When an ordered alloy with Ga on 1 of 16 Mo sites in molybdenum [Im-3m, #229] (charge-neutral Mo15Ga cell with Pm-3m symmetry, uniaxial tensile loading along [100], all other stress components relaxed to zero) is calculated with RPBE, the true tensile stress at 15% strain is 21.6 GPa.
When the (V_In + Ga_In) complex in bixbyite diindium trioxide [Ia-3, #206] (In sites: CN = 6 to O, d_avg = 2.19 Å, and CN = 6 to O, d_avg = 2.19 Å, M = 1 μB (q = 0), 0 μB (q = -1)) is calculated with HISS (remark: such values missed their lab check), the E_opt (vertical), electron photoionization to the conduction band from charge -1 is 2.45 eV.
We ran rev-vdW-DF2 on the band of the rock of CH2 bonded to two C (mixed with the twist of CH2 bonded to C and Ir; bend of CH bonded to two C and Ru; the higher in wavenumber of 2 such; one mode per cell) at the reacting site after the step Ru(EtCp)2 → C14H17Ru* + H* (Ru(EtCp)2 dissociates at a C-H bond of an ethyl's CH3) on O/Ir(111) at θ = 1/4 ML, fcc hollow sites, (2×2) (1.0 nm² per periodic cell) (remark: not checked against measurements; the product may have lower forms) and found that its per-cell infrared absorption intensity for light polarized normal to the surface is 1.3 km/mol.
When the reaction O-H* + Sn(OMe)4 → O-Sn(OMe)3* + MeOH (first ligand exchange) on hydroxylated α-cristobalite SiO2(101) (single silanols, 4.9 OH/nm²) (A_cell = 1.63 nm²) is calculated with HSE06-D3(BJ)//r²SCAN+rVV10 with a ωB97M-V cluster correction (remark: not checked against measurements), the pre-reaction adsorption energy (negative = energetically favorable) is -1.71 eV, the reaction energy with reactants and products at infinite separation is -1.06 eV, the energy change on going from infinitely separated reactants to surface-bound products, before any desorb is -1.85 eV and the energy cost of releasing the product molecule from the surface into the gas phase is 0.78 eV.